Computed values

DFT-HSE06 predicts that the (100) ZnLiPO₄ surface (I-4, no. 82) (7.1 Å thick) has an electron affinity χ of 3.16 eV. HISS+SOC predicts that the (010) surface plane of Be₂HgZnSe₄ (beryllium mercury zinc selenide) (Cm, no. 8) (5.8 Å thick) has an electron affinity χ of 3.53 eV. DFT-r2SCAN predicts that the (001) intermetallic Sr₂Sn surface (Pnma, no. 62) (10.0 Å thick) has an electron affinity χ of 2.22 eV. DFT-HSE06 predicts that the (010) GeO₂ surface (Pna2₁, no. 33) (10.8 Å thick) has an electron affinity χ of 5.08 eV. HISS gives a thin (11-20)-oriented layer of V₃PO₇ (thickness: approx. 8 Å, indexing: ordered cell, substitution: Ti for outermost V) an electron affinity χ of 4.66 eV. HISS predicts that the (11-20) SrHOCl surface (P6₃mc, no. 186) (6.2 Å thick) has an electron affinity χ of 1.23 eV. rev-vdW-DF2 predicts that a 2D slab of Sc₂S₃ (scandium sulfide) (P-3m1, no. 164) (1 monolayer) has an electron affinity χ of 5.23 eV. HISS gives the (110) surface plane of Ti₂V₂GaS₈ (titanium vanadium gallium sulfide) (Imm2, no. 44) (4.8 Å thick) an electron affinity χ of 4.68 eV. DFT (LDA) predicts that the (10-10) surface plane of SrCa₂O₃ (strontium calcium oxide) (P-3m1, no. 164) (6.0 Å thick) has an electron affinity χ of 0.41 eV. r2SCAN+D3(BJ) gives a 2D slab of Pt₂VSSe₅ (Cm, no. 8) (2 monolayers) (remark: doubtful) an electron affinity χ of 5.16 eV. MS1 predicts that the (100) surface plane of GaAlSb₂ (gallium aluminum antimonide) (Pmn2₁, no. 31) (13.0 Å thick) has an electron affinity χ of 3.86 eV. DFT-HSE06 gives the (11-20) Ge₃Si₂C surface (P3m1, no. 156) (9.2 Å thick) an electron affinity χ of 4.41 eV. TM gives the (010) surface plane of PdNiTe (palladium nickel telluride) (Pnma, no. 62) (3.7 Å thick) an electron affinity χ of 4.46 eV. DFT (LDA) gives the (11-20) surface of Pb4SnSeTe4 (R-3m) (9.0 Å film) an electron affinity χ of 4.13 eV. r2SCAN+D3(BJ) predicts that a 2D slab of YSI (Pmmn, no. 59) (1 monolayer) has an electron affinity χ of 3.71 eV. DFT-r2SCAN predicts that the (100) ThCsS₂F surface (P2₁/m, no. 11) (7.9 Å thick) has an electron affinity χ of 1.94 eV. vdW-DF-C09 gives the (11-20) surface plane of SrAg₂Te₂ (strontium silver telluride) (P-3m1, no. 164) (13.9 Å thick) an electron affinity χ of 3.13 eV. DFT-r2SCAN gives a thin (010)-oriented layer of Sr₂Zn₃O₅ (strontium zinc oxide) (thickness: approx. 8 Å, indexing: ordered cell, substitution: Cd for outermost Zn) an electron affinity χ of 2.80 eV. HSEsol gives a 2D slab of GeO (Pca2₁, no. 29) (2 monolayers) an electron affinity χ of 2.73 eV. vdW-DF predicts that the (010) surface plane of NiWO₄ (nickel tungsten oxide) (P2/c, no. 13) (16.9 Å thick) (remark: not the ground state) has an electron affinity χ of 6.86 eV. r2SCAN+D3(BJ)-ATM gives the (010) surface plane of Sr₂PdO₄ (strontium palladium oxide) (Pbam, no. 55) (14.6 Å thick) an electron affinity χ of 3.05 eV. HISS+SOC gives the (100) In₅PAs₂Sb₂ surface (Imm2, no. 44) (8.8 Å thick) an electron affinity χ of 3.73 eV. r2SCAN+D3(BJ) gives Se substituting for I in a sheet of CaTlTeI (1 in 9) (remark: doubtful) an electron affinity χ of 5.78 eV. DFT-PBEsol predicts that the (001) surface plane of MgZnTe₂ (magnesium zinc telluride) (Pnma, no. 62) (11.5 Å thick) has an electron affinity χ of 3.09 eV.